1. ZnSO4 (P-43n): r2SCAN meta-GGA magnetization M 0.0 μB per atom
2. NiInCl3 (P4/mbm): r2SCAN+U+rVV10 magnetization M 0.0 μB per atom
3. Be5Cl6F4 (I-4): r2SCAN meta-GGA magnetization M 0.0 μB per atom
4. Li2NiH4 (I4/mmm): r2SCAN meta-GGA magnetization M 0.0 μB per atom